Within r2SCAN ΔSCF, an O atom (neighbours Ga at 1.78 Å (which has 4 O), Zn at 1.97 Å (4 O), Zn at 1.97 Å (3 O); 2.96 Å from the defect) at an O vacancy holding two H (charge 0; as two H on metals; the missing O was bonded to 2 Ga and 1 Zn; nearest metals Zn at 1.7 Å, Ga at 2.0 Å, Ga at 2.7 Å, Zn at 2.8 Å and Zn at 3.5 Å) in reduced-density amorphous InGaZnO4 (ρ = 5.24 g cm⁻³) (remark: not checked against measurements; a learned potential made the glass; includes a lasting rearrangement of the glass) is found to have an EB(O 1s) − ⟨EB(O 1s, defect-free film)⟩ of 0.25 eV.
An O atom (in C5MoO5; bonded to C) of the adsorbed product of the step Mo(CO)6 → Mo(CO)5* + CO on α-cristobalite SiO2 (101) with silanol number αOH = 4.9 nm⁻² (single silanols) (adsorption density 0.61 nm⁻²) was studied in HSE06 ΔSCF on r2SCAN+rVV10 geometries (remark: not checked against measurements; the product may have lower forms), where its core-level O 1s binding-energy shift (relative to O bonded to C in gaseous hexacarbonylmolybdenum) equals -1.82 eV.